## NaMgBi [P4/nmm]
r2SCAN meta-GGA results
computed smallest direct gap: 0.751 eV

## hexagonal Ge<sub>5</sub>C [P-62m]
MACE-MPA-0 (machine-learned potential) results
remark: without LO-TO splitting
highest optical phonon frequency at Γ: 739 1/cm

## orthorhombic Fe<sub>2</sub>CoPt [Cmcm]
DFT-LDA results
remark: doubtful: it includes the strain energy of another functional's geometry
formation enthalpy: 0.0 eV per atom

## CoBC [P-6m2], at 3 GPa
SCAN results
computed energy band gap: 0.0 eV

## rhombohedral Mg<sub>2</sub>TiGeO<sub>6</sub> [R3]
MACE-MPA-0 (machine-learned potential) results
c<sub>44</sub>: 69.94 GPa
VRH Poisson's ratio: 0.278
longitudinal sound velocity v<sub>l</sub> (polycrystalline): 7.932 km s⁻¹
v<sub>t</sub> (polycrystal): 4.401 km s⁻¹
θ<sub>D</sub> from the mean sound velocity: 669.6 K

## trigonal Si<sub>3</sub>CSn<sub>2</sub> [P3m1], 8 GPa
DFT-LDA results
atomic volume: 17 Å^3/atom

## rhombohedral YSc<sub>5</sub>In<sub>2</sub>N<sub>8</sub> [R3m]
r2SCAN meta-GGA results
atomic volume: 12 Å^3/atom

## tetragonal BaMoS<sub>4</sub> [I4<sub>1</sub>/a]
GGA-PBEsol results
lowest optical phonon frequency at Γ (imaginary shown as negative): -33.69 1/cm